Simulation summary

monoclinic HfO2 (P21/c), Al on Hf's site next to a vacancy of O, on the O site with 4 Hf neighbours at a mean 2.20 Å, net spin 0 μB at charge -1 and 1 μB at charge -2 by r²SCAN + one-dimensional multiphonon theory with HSE06 coupling (remark: the pair isn't bound at some charges; one charge would lose its carrier to a band; such values missed their lab check badly, and real capture can be far faster) => direct multiphonon electron capture cross-section at 300 K, charge state -1 3.7e-21 cm²
beta-Si3N4 (P63/m), Ge on Si's site next to Ge on Si's site, net spin 1 μB at charge -1 and 0 μB at charge -2, in a metastable form at charge -2 by r²SCAN + one-dimensional multiphonon theory with HSE06 coupling (remark: one charge is never the lowest (negative U); such values missed their lab check badly, and real capture can be far faster) => direct multiphonon electron capture cross-section at 300 K, charge state -1 3.7e-19 cm²
zincblende Si0.5Ge0.5, oxygen–vacancy defect pair (O_i–V_Si), atomically ordered alloy, net magnetization 0 μB/cell (q = 0), 1 μB/cell (q = -1) by HSE06 + one-dimensional multiphonon theory (remark: the same atoms are lower as another defect; from an extrapolated curve; other routes probably dominate; such values missed their lab check badly, and real capture can be far faster) => direct multiphonon electron capture cross-section at 300 K, charge state 0 1.5e-19 cm², direct multiphonon electron capture cross-section at 150 K, charge state 0 1.3e-22 cm², direct multiphonon electron capture cross-section at 450 K, charge state 0 3.7e-18 cm², electron capture coefficient Cn at 300 K by direct multiphonon capture, initial charge state 0 3e-12 cm³/s, Eσ for electron capture near 300 K, initial charge state q = 0 0.23 eV
hexagonal La2O3 (P-3m1), nickel on the lanthanum site, total magnetic moment 3 μB for q = 0 and 2 μB for q = -1 by r²SCAN + one-dimensional multiphonon theory with HSE06 coupling (remark: the carrier changes its orbital on the way; the host also self-traps holes; from an extrapolated curve; other routes probably dominate; depends on where the coupling is taken; such values missed their lab check badly, and real capture can be far faster) => direct MPE hole capture cross section at 300 K (initial charge -1) 1.6e-15 cm²
cubic ZnTe (F-43m), scandium on the zinc site, total magnetic moment 0 μB for q = +1 and 1 μB for q = 0 by HSE06 + one-dimensional multiphonon theory (remark: other routes probably dominate; depends on where the coupling is taken; such values missed their lab check badly, and real capture can be far faster) => direct multiphonon electron capture cross-section at 300 K, charge state +1 1.8e-19 cm², direct multiphonon electron capture cross-section at 150 K, charge state +1 7.6e-21 cm², direct multiphonon electron capture cross-section at 450 K, charge state +1 8.4e-19 cm², electron capture coefficient Cn at 300 K by direct multiphonon capture, initial charge state +1 6e-12 cm³/s, Eσ for electron capture near 300 K, initial charge state q = +1 0.11 eV
tetragonal SrTiO3 (I4/mcm), Co on Ti's site, net spin 4 μB at charge -1 and 3 μB at charge -2 by HSE06 + one-dimensional multiphonon theory (remark: a real capture probably passes through an excited state; depends on the cell's size; may include a distortion of the host itself; from an extrapolated curve; other routes probably dominate; such values missed their lab check badly, and real capture can be far faster) => direct MPE hole capture cross section at 300 K (initial charge -2) 2.9e-16 cm², direct MPE hole capture cross section at 150 K (initial charge -2) 3.1e-16 cm², direct MPE hole capture cross section at 450 K (initial charge -2) 4e-16 cm², hole trapping coefficient at 300 K via direct multiphonon emission, trap charge state -2 prior to capture 1.9e-09 cm³/s, Ea of the hole-capture cross-section σp(T) around 300 K (initial charge state q = -2) 0.01 eV
rutile SnO2 (P42/mnm), C on O's site, net spin 1 μB at charge +3 and 0 μB at charge +2 by r²SCAN + one-dimensional multiphonon theory with HSE06 coupling (remark: it has rearranged away from the named sites; the same atoms are lower as another defect; one vibration describes it poorly; from an extrapolated curve; other routes probably dominate; such values missed their lab check badly, and real capture can be far faster) => direct multiphonon electron capture cross-section at 300 K, charge state +3 8.1e-22 cm²
cubic Y2O3 (Ia-3), nitrogen on the oxygen site, total magnetic moment 1 μB for q = +2 and 0 μB for q = +1 by r²SCAN + one-dimensional multiphonon theory with HSE06 coupling (remark: one charge is never the lowest (negative U); the spin is unsure; the host also self-traps holes; such values missed their lab check badly, and real capture can be far faster) => direct MPE hole capture cross section at 300 K (initial charge +1) 9.6e-20 cm²
anatase (TiO2), nitrogen on the oxygen site, total magnetic moment 1 μB for q = 0 and 0 μB for q = -1 by r²SCAN + one-dimensional multiphonon theory with HSE06 coupling (remark: one charge is never the lowest (negative U); the host also self-traps holes; from an extrapolated curve; other routes probably dominate; such values missed their lab check badly, and real capture can be far faster) => direct MPE hole capture cross section at 300 K (initial charge -1) 2.1e-14 cm²
4H-SiC (P63mc), phosphorus–magnesium defect pair (P_C–Mg_Si), on the quasi-cubic site of C and the quasi-cubic site of Si, net spin 3 μB at charge +2 and 2 μB at charge +1 by HISS + one-dimensional multiphonon theory with HSE06 coupling (remark: the spin is unsure; such values missed their lab check badly, and real capture can be far faster) => direct MPE hole capture cross section at 300 K (initial charge +1) 1.6e-17 cm²
monoclinic InGaZnO4 (P2/m), zinc–nitrogen defect pair (Zn_Ga–N_O), cation-ordered model, O sublattice site surrounded by 1 Ga + 3 In at 2.15 Å on average, spin moment 1 μB at charge +3 and 2 μB at charge +2, higher-energy local minimum at charge +2 by HSE06 + one-dimensional multiphonon theory (remark: it has rearranged away from the named sites; an unsure charge correction; from an extrapolated curve; such values missed their lab check badly, and real capture can be far faster) => direct multiphonon electron capture cross-section at 300 K, charge state +3 5.4e-14 cm², direct multiphonon electron capture cross-section at 150 K, charge state +3 4.1e-15 cm², electron capture coefficient Cn at 300 K by direct multiphonon capture, initial charge state +3 1.3e-06 cm³/s, Eσ for electron capture near 300 K, initial charge state q = +3 0.08 eV
wurtzite ZnO (P63mc), arsenic on the zinc site, total magnetic moment 0 μB for q = +3 and 1 μB for q = +2 by HSE06 + one-dimensional multiphonon theory (remark: one charge is never the lowest (negative U); other routes probably dominate; the repulsion is overstated; such values missed their lab check badly, and real capture can be far faster) => direct MPE hole capture cross section at 300 K (initial charge +2) 2.8e-24 cm², direct MPE hole capture cross section at 450 K (initial charge +2) 2.2e-23 cm², hole trapping coefficient at 300 K via direct multiphonon emission, trap charge state +2 prior to capture 2.5e-17 cm³/s, Ea of the hole-capture cross-section σp(T) around 300 K (initial charge state q = +2) 0.14 eV
alpha-Al2O3, interstitial silver, total magnetic moment 0 μB for q = +1 and 1 μB for q = 0 by HSE06 + one-dimensional multiphonon theory (remark: the same atoms are lower as another defect; one charge is never the lowest (negative U); from an extrapolated curve; near or past the s-wave limit, so it only shows fast capture; such values missed their lab check badly, and real capture can be far faster) => direct multiphonon electron capture cross-section at 300 K, charge state +1 4.5e-13 cm², direct multiphonon electron capture cross-section at 150 K, charge state +1 5.7e-13 cm², direct multiphonon electron capture cross-section at 450 K, charge state +1 3.8e-13 cm², electron capture coefficient Cn at 300 K by direct multiphonon capture, initial charge state +1 8.6e-06 cm³/s, Eσ for electron capture near 300 K, initial charge state q = +1 -0.01 eV
c-Si, nitrogen–bismuth defect pair (N_i–Bi_Si), total magnetic moment 0 μB for q = +2 and 1 μB for q = +1 by HISS + one-dimensional multiphonon theory with HSE06 coupling (remark: such values missed their lab check badly, and real capture can be far faster) => direct MPE hole capture cross section at 300 K (initial charge +1) 1e-16 cm²
α-quartz SiO2 (P3221), B on Si's site next to P on Si's site, net spin 1 μB at charge -1 and 0 μB at charge -2, in a metastable form at charge -2 by HSE06 + one-dimensional multiphonon theory (remark: one charge is never the lowest (negative U); the pair isn't bound at some charges; the repulsion is overstated; such values missed their lab check badly, and real capture can be far faster) => direct multiphonon electron capture cross-section at 300 K, charge state -1 5.4e-20 cm², direct multiphonon electron capture cross-section at 150 K, charge state -1 1e-21 cm², direct multiphonon electron capture cross-section at 450 K, charge state -1 4e-19 cm², electron capture coefficient Cn at 300 K by direct multiphonon capture, initial charge state -1 9.1e-13 cm³/s, Eσ for electron capture near 300 K, initial charge state q = -1 0.14 eV
2H-MoS2, chlorine on the sulfur site, total magnetic moment 0 μB for q = +1 and 1 μB for q = 0 by HSE06 + one-dimensional multiphonon theory (remark: the carrier changes its orbital on the way; other routes probably dominate; such values missed their lab check badly, and real capture can be far faster) => direct MPE hole capture cross section at 300 K (initial charge 0) 9.1e-20 cm², direct MPE hole capture cross section at 150 K (initial charge 0) 3.8e-21 cm², direct MPE hole capture cross section at 450 K (initial charge 0) 4.2e-19 cm², hole trapping coefficient at 300 K via direct multiphonon emission, trap charge state 0 prior to capture 1.3e-12 cm³/s, Ea of the hole-capture cross-section σp(T) around 300 K (initial charge state q = 0) 0.11 eV
wurtzite GaN, hydrogen–oxygen defect pair (H_i–O_N), spin-polarized, total moment 1 μB at charge state +1 and 0 μB at charge state 0, not the lowest-energy structure but a metastable one at charge state +1 by DD-r²SCAN + one-dimensional multiphonon theory with HSE06 coupling (remark: one charge is never the lowest (negative U); the pair isn't bound at some charges; from an extrapolated curve; such values missed their lab check badly, and real capture can be far faster) => direct MPE hole capture cross section at 300 K (initial charge 0) 1.7e-15 cm²
wurtzite AlN (P63mc), molybdenum on the aluminum site, spin-polarized, total moment 3 μB at charge state 0 and 4 μB at charge state -1, not the lowest-energy structure but a metastable one at charge state 0 by r²SCAN + one-dimensional multiphonon theory with HSE06 coupling (remark: the carrier changes its orbital on the way; such values missed their lab check badly, and real capture can be far faster) => direct multiphonon electron capture cross-section at 300 K, charge state 0 9.3e-16 cm²
α-quartz GeO2 (P3121), Al on Ge's site, net spin 1 μB at charge 0 and 0 μB at charge -1 by HSE06 + one-dimensional multiphonon theory (remark: the carrier moves to other atoms on the way, and a lower barrier may exist; near or past the s-wave limit, so it only shows fast capture; depends on where the coupling is taken; such values missed their lab check badly, and real capture can be far faster) => direct MPE hole capture cross section at 300 K (initial charge -1) 1.2e-14 cm², direct MPE hole capture cross section at 150 K (initial charge -1) 1.9e-14 cm², direct MPE hole capture cross section at 450 K (initial charge -1) 1.3e-14 cm², hole trapping coefficient at 300 K via direct multiphonon emission, trap charge state -1 prior to capture 4.6e-08 cm³/s, Ea of the hole-capture cross-section σp(T) around 300 K (initial charge state q = -1) -0.01 eV
zircon (ZrSiO4), zirconium vacancy, total magnetic moment 2 μB for q = +2 and 1 μB for q = +1 by r²SCAN + one-dimensional multiphonon theory with HSE06 coupling (remark: the spin is unsure; from an extrapolated curve; depends on where the coupling is taken; such values missed their lab check badly, and real capture can be far faster) => direct MPE hole capture cross section at 300 K (initial charge +1) 2e-20 cm²
cubic ZnSe, germanium on the zinc site, total magnetic moment 1 μB for q = +1 and 0 μB for q = 0 by DD-r²SCAN + one-dimensional multiphonon theory with HSE06 coupling (remark: from an extrapolated curve; other routes probably dominate; such values missed their lab check badly, and real capture can be far faster) => direct multiphonon electron capture cross-section at 300 K, charge state +1 1.6e-18 cm²
HfZrO4 (Pc), W on Hf's site next to interstitial H, net spin 1 μB at charge +2 and 2 μB at charge +1, in a metastable form at charge +1 by HISS + one-dimensional multiphonon theory with HSE06 coupling (remark: the pair isn't bound at some charges; other routes probably dominate; such values missed their lab check badly, and real capture can be far faster) => direct multiphonon electron capture cross-section at 300 K, charge state +2 1.4e-20 cm²
bixbyite In2O3, vacancy–fluorine defect pair (V_In–F_O), In sublattice position coordinated by 6 O atoms, mean separation 2.19 Å, total spin magnetization 1 μB (charge state +1), 0 μB (charge state 0) by HSE06 + one-dimensional multiphonon theory (remark: one charge is never the lowest (negative U); a lower electronic state was found; other routes probably dominate; such values missed their lab check badly, and real capture can be far faster) => direct multiphonon electron capture cross-section at 300 K, charge state +1 1.8e-18 cm², direct multiphonon electron capture cross-section at 150 K, charge state +1 6.6e-19 cm², direct multiphonon electron capture cross-section at 450 K, charge state +1 2.7e-18 cm², electron capture coefficient Cn at 300 K by direct multiphonon capture, initial charge state +1 4.4e-11 cm³/s, Eσ for electron capture near 300 K, initial charge state q = +1 0.03 eV
monoclinic ZrO2, nitrogen on the oxygen site, at the O site with 3 Zr neighbors (average distance 2.09 Å), spin moment 1 μB in the +2 charge state and 0 μB in the +1 charge state, with the +2 charge state in a metastable structure by r²SCAN + one-dimensional multiphonon theory with HSE06 coupling (remark: one charge is never the lowest (negative U); the host also self-traps holes; such values missed their lab check badly, and real capture can be far faster) => direct MPE hole capture cross section at 300 K (initial charge +1) 1.8e-17 cm²